Calculated properties

| crystal | space group | case | theory | remark | result |
|---|---|---|---|---|---|
| N2O adsorbed on H-terminated Si(100)-(2×1) with one H per dimer atom | - | coverage 0.85 per nm², intact | rev-vdW-DF2//r²SCAN+rVV10 | not checked against measurements; at best metastable, as a reacted form is lower in r2SCAN+rVV10 | E_slab+ads − E_slab − E_ads,free -0.15 eV |
| AlRu | Pm-3m | in biaxial tension in (111), equal strains in the plane, free along its normal | DFT-r2SCAN | run without spin, though a magnetic state lies lower at the highest stress | stored elastic energy when biaxially strained by 0.8% 2.3 meV per atom; stored elastic energy when biaxially strained by 2% 14.1 meV per atom; stored elastic energy when biaxially strained by 4% 54.5 meV per atom; stored elastic energy when biaxially strained by 6% 117.9 meV per atom; stored elastic energy when biaxially strained by 8% 200.8 meV per atom |
| gaseous GaH2(OSiMe3)⁺ | - | doublet, cation of: dihydrido(trimethylsiloxo)gallium | ωB97X-D3(BJ) | - | r(Ga-H) (center to ligand) 1.544 Å; distance between the gallium and oxygen atoms 1.841 Å; H-Ga-H bond angle 139 °; min ∠H-Ga-O 110 °; maximum bond angle θ(H-Ga-O) 111 ° |
| clean Ir(111) | - | C atom (bonded to 3 F and C; C-F 1.34 to 1.35 Å, C-C 1.53 Å) of intact adsorbed hexafluoroacetylacetone (enol), coverage 0.98 per nm² | r²SCAN+rVV10 | - | vertical distance above the highest heavy atom of the adsorbate-free surface 3.2 Å |
| reaction Ru(cymene)(tmm)(g) + 4 CH3CH(CH3)OH(g) → Ru(s) + 4 CH3C(CH3)O(g) + 7 C2H4(g) | - | cymene: p-cymene, tmm: trimethylenemethane | rev-vdW-DF2 | this method missed its lab check, putting depositions too far uphill | electronic energy change of the reaction, ΔE 5.05 eV; ΔrG at 200 °C, pi = 1 bar for every gas -0.77 eV; ΔrG at 300 °C, pi = 1 bar for every gas -1.84 eV; ΔrG at 400 °C, pi = 1 bar for every gas -2.89 eV |
| the aqueous cleavage of the Sb-O bond of Sb(OH)2-OSb(OH)2 (a cluster model of the native oxide of a III-V compound of Sb) by F⁻ | - | 3 further explicit waters, etchant at 1 mol/L, associative path | ωB97M-V/C-PCM//B3LYP-D4 | this method missed its lab check | ΔG‡ at 25 °C (maximum rise in G from the reactants or any prior minimum) 43.7 kJ mol⁻¹; log10 of the Eyring rate constant per bond (s⁻¹) at 25 °C and 1 M etchant 5.1 |
| wurtzite Al0.67Sc0.33N with 4.17% of the anions replaced by As | - | stress-free, one quasi-random Al32Sc16N46As2 cell, single domain | DFT-PBEsol | not checked against measurements | 33 component of the piezoelectric stress tensor e 2.10 C m⁻²; 31 component of the piezoelectric stress tensor e -0.62 C m⁻²; 15 component of the piezoelectric stress tensor e -0.27 C m⁻²; effective thin-film piezoelectric coefficient e31,f -1.74 C m⁻² |
| one Au atom on free-standing monolayer 1H-WS2 with two neighbouring empty S columns | - | - | RPBE on r²SCAN+rVV10 geometries | not checked against measurements | penetration barrier through the sheet from the landing site 3.49 eV |